Computed values

AgO (silver(II) oxide) (P4_2/mmc, tetragonal) by DFT (r2SCAN) => majority-minus-minority spin polarisation of the current 0.0 %, smallest principal plasma frequency 2.95 eV, intraband plasma frequency maximised over crystal directions 4.02 eV, product of bulk resistivity and electron mean free path 17.7 10⁻¹⁶ Ω m², best-axis ρλ product 12.7 10⁻¹⁶ Ω m², product of bulk resistivity and mean free path along the least favourable axis 22.0 10⁻¹⁶ Ω m²
LaCuSb2 (Cmcm, orthorhombic) by r²SCAN+rVV10 => majority-minus-minority spin polarisation of the current 0.0 %, rms group velocity of electrons at the Fermi energy 8.26 10⁵ m/s, smallest principal plasma frequency 0.96 eV, product of bulk resistivity and electron mean free path 23.5 10⁻¹⁶ Ω m², best-axis ρλ product 15.4 10⁻¹⁶ Ω m², product of bulk resistivity and mean free path along the least favourable axis 262.0 10⁻¹⁶ Ω m²
B2 ScIr (Pm-3m, cubic) by DFT (r2SCAN) => majority-minus-minority spin polarisation of the current 0.0 %
LuCoSi (Pnma, orthorhombic) by DFT (r2SCAN) => majority-minus-minority spin polarisation of the current 0.0 %, smallest principal plasma frequency 1.69 eV, intraband plasma frequency maximised over crystal directions 3.39 eV, product of bulk resistivity and electron mean free path 21.0 10⁻¹⁶ Ω m², best-axis ρλ product 11.5 10⁻¹⁶ Ω m², product of bulk resistivity and mean free path along the least favourable axis 46.3 10⁻¹⁶ Ω m²
Sc2InZrN2 (P6_3/mmc, hexagonal) by DFT (r2SCAN) => majority-minus-minority spin polarisation of the current 0.0 %, intraband plasma frequency maximised over crystal directions 4.40 eV, product of bulk resistivity and electron mean free path 22.2 10⁻¹⁶ Ω m², best-axis ρλ product 16.4 10⁻¹⁶ Ω m², rms group velocity of electrons at the Fermi energy 5.99 10⁵ m/s
Zr3PdN (I4/mcm, tetragonal) by r²SCAN+rVV10 => majority-minus-minority spin polarisation of the current 0.0 %, rms group velocity of electrons at the Fermi energy 2.48 10⁵ m/s, smallest principal plasma frequency 2.66 eV, product of bulk resistivity and electron mean free path 15.5 10⁻¹⁶ Ω m², best-axis ρλ product 12.1 10⁻¹⁶ Ω m², product of bulk resistivity and mean free path along the least favourable axis 17.9 10⁻¹⁶ Ω m²
Ca5Ge3 (I4/mcm, tetragonal) by DFT (r2SCAN) => majority-minus-minority spin polarisation of the current 0.0 %, smallest principal plasma frequency 0.77 eV, intraband plasma frequency maximised over crystal directions 0.79 eV, product of bulk resistivity and electron mean free path 186.3 10⁻¹⁶ Ω m², best-axis ρλ product 166.3 10⁻¹⁶ Ω m², product of bulk resistivity and mean free path along the least favourable axis 198.2 10⁻¹⁶ Ω m²
ZrTe3 (P21/m) by DFT (r2SCAN) => majority-minus-minority spin polarisation of the current 0.0 %, smallest principal plasma frequency 0.94 eV, intraband plasma frequency maximised over crystal directions 6.08 eV, product of bulk resistivity and electron mean free path 29.2 10⁻¹⁶ Ω m², best-axis ρλ product 14.0 10⁻¹⁶ Ω m², product of bulk resistivity and mean free path along the least favourable axis 228.3 10⁻¹⁶ Ω m²
BaRhP (P2_13, cubic) by DFT (r2SCAN) => majority-minus-minority spin polarisation of the current 0.0 %, smallest principal plasma frequency 2.29 eV, intraband plasma frequency maximised over crystal directions 2.29 eV, product of bulk resistivity and electron mean free path 39.9 10⁻¹⁶ Ω m², best-axis ρλ product 39.9 10⁻¹⁶ Ω m², product of bulk resistivity and mean free path along the least favourable axis 39.9 10⁻¹⁶ Ω m²
MnPd2Zn (I4/mmm) by DFT (r2SCAN) => majority-minus-minority spin polarisation of the current 0.0 %, smallest principal plasma frequency 3.46 eV, intraband plasma frequency maximised over crystal directions 3.73 eV, product of bulk resistivity and electron mean free path 27.4 10⁻¹⁶ Ω m², best-axis ρλ product 25.4 10⁻¹⁶ Ω m², product of bulk resistivity and mean free path along the least favourable axis 28.5 10⁻¹⁶ Ω m²
Th2NiC2 (I4/mmm, tetragonal) by DFT (r2SCAN) => majority-minus-minority spin polarisation of the current 0.0 %
BaTi4S8 (R-3m, rhombohedral) by DFT (r2SCAN) => majority-minus-minority spin polarisation of the current 12 %, smallest principal plasma frequency 0.44 eV, intraband plasma frequency maximised over crystal directions 2.92 eV, product of bulk resistivity and electron mean free path 30.6 10⁻¹⁶ Ω m², best-axis ρλ product 20.6 10⁻¹⁶ Ω m², product of bulk resistivity and mean free path along the least favourable axis 814.7 10⁻¹⁶ Ω m²
Fe2P-type dimanganese phosphide (P-62m, hexagonal) by DFT (r2SCAN) => majority-minus-minority spin polarisation of the current -1 %, smallest principal plasma frequency 2.44 eV, intraband plasma frequency maximised over crystal directions 2.69 eV, product of bulk resistivity and electron mean free path 21.7 10⁻¹⁶ Ω m², best-axis ρλ product 19.5 10⁻¹⁶ Ω m², product of bulk resistivity and mean free path along the least favourable axis 23.0 10⁻¹⁶ Ω m²
Y3P (Pnma) by DFT (r2SCAN) => majority-minus-minority spin polarisation of the current 0.0 %, smallest principal plasma frequency 1.07 eV, intraband plasma frequency maximised over crystal directions 1.29 eV, product of bulk resistivity and electron mean free path 64.3 10⁻¹⁶ Ω m², best-axis ρλ product 52.0 10⁻¹⁶ Ω m², product of bulk resistivity and mean free path along the least favourable axis 77.4 10⁻¹⁶ Ω m²
Ni4P (P-42_1c, tetragonal) by DFT (r2SCAN) => majority-minus-minority spin polarisation of the current 0.0 %, smallest principal plasma frequency 2.33 eV, intraband plasma frequency maximised over crystal directions 3.23 eV, product of bulk resistivity and electron mean free path 12.5 10⁻¹⁶ Ω m², best-axis ρλ product 10.6 10⁻¹⁶ Ω m², product of bulk resistivity and mean free path along the least favourable axis 19.7 10⁻¹⁶ Ω m²
Ba2Sr3Ge3 (I4cm) by DFT (r2SCAN) => majority-minus-minority spin polarisation of the current 0.0 %, smallest principal plasma frequency 0.56 eV, intraband plasma frequency maximised over crystal directions 0.73 eV, product of bulk resistivity and electron mean free path 269.4 10⁻¹⁶ Ω m², best-axis ρλ product 218.8 10⁻¹⁶ Ω m², product of bulk resistivity and mean free path along the least favourable axis 501.8 10⁻¹⁶ Ω m²
Lu4GeC2Sb (P-6m2, hexagonal) by r²SCAN+rVV10 => majority-minus-minority spin polarisation of the current 0.0 %, rms group velocity of electrons at the Fermi energy 9.19 10⁵ m/s, smallest principal plasma frequency 0.56 eV, product of bulk resistivity and electron mean free path 20.1 10⁻¹⁶ Ω m², best-axis ρλ product 13.5 10⁻¹⁶ Ω m², intraband plasma frequency maximised over crystal directions 5.92 eV
FeIr4Zn3 (Im-3m, cubic) by DFT (r2SCAN) => majority-minus-minority spin polarisation of the current 0.0 %, smallest principal plasma frequency 5.23 eV, intraband plasma frequency maximised over crystal directions 5.23 eV, product of bulk resistivity and electron mean free path 11.4 10⁻¹⁶ Ω m², best-axis ρλ product 11.4 10⁻¹⁶ Ω m², product of bulk resistivity and mean free path along the least favourable axis 11.4 10⁻¹⁶ Ω m²
Ni3GeTe2 (P63/mmc) by r²SCAN+rVV10 => majority-minus-minority spin polarisation of the current 0.0 %, rms group velocity of electrons at the Fermi energy 4.28 10⁵ m/s, smallest principal plasma frequency 1.92 eV, product of bulk resistivity and electron mean free path 15.3 10⁻¹⁶ Ω m², best-axis ρλ product 11.2 10⁻¹⁶ Ω m², product of bulk resistivity and mean free path along the least favourable axis 58.6 10⁻¹⁶ Ω m²
LaCBr (C2/m, monoclinic) by r²SCAN+rVV10 => majority-minus-minority spin polarisation of the current 0.0 %, rms group velocity of electrons at the Fermi energy 4.89 10⁵ m/s, smallest principal plasma frequency 0.34 eV, product of bulk resistivity and electron mean free path 29.2 10⁻¹⁶ Ω m², best-axis ρλ product 15.5 10⁻¹⁶ Ω m², intraband plasma frequency maximised over crystal directions 4.41 eV
Nb2B3Cl (Cmcm) by r²SCAN+rVV10 => majority-minus-minority spin polarisation of the current 0.0 %, rms group velocity of electrons at the Fermi energy 5.33 10⁵ m/s, smallest principal plasma frequency 0.44 eV, product of bulk resistivity and electron mean free path 16.6 10⁻¹⁶ Ω m², best-axis ρλ product 11.1 10⁻¹⁶ Ω m², product of bulk resistivity and mean free path along the least favourable axis 657.6 10⁻¹⁶ Ω m²
CoCu2AgAu7O2 (P3m1) by r²SCAN+rVV10 => majority-minus-minority spin polarisation of the current 0.0 %, rms group velocity of electrons at the Fermi energy 10.24 10⁵ m/s, smallest principal plasma frequency 1.13 eV, product of bulk resistivity and electron mean free path 13.1 10⁻¹⁶ Ω m², best-axis ρλ product 8.9 10⁻¹⁶ Ω m², product of bulk resistivity and mean free path along the least favourable axis 239.8 10⁻¹⁶ Ω m²
anti-CdI2-type dititanium oxide (P-3m1, trigonal) by r²SCAN+rVV10 => majority-minus-minority spin polarisation of the current 0.0 %, rms group velocity of electrons at the Fermi energy 4.68 10⁵ m/s, smallest principal plasma frequency 3.21 eV, product of bulk resistivity and electron mean free path 16.2 10⁻¹⁶ Ω m², best-axis ρλ product 11.3 10⁻¹⁶ Ω m², product of bulk resistivity and mean free path along the least favourable axis 20.8 10⁻¹⁶ Ω m²
NaCa3Pd4N4 (P4/mmm) by r²SCAN+rVV10 => majority-minus-minority spin polarisation of the current 0.0 %, rms group velocity of electrons at the Fermi energy 6.21 10⁵ m/s, smallest principal plasma frequency 1.50 eV, product of bulk resistivity and electron mean free path 11.5 10⁻¹⁶ Ω m², best-axis ρλ product 4.1 10⁻¹⁶ Ω m², product of bulk resistivity and mean free path along the least favourable axis 126.3 10⁻¹⁶ Ω m²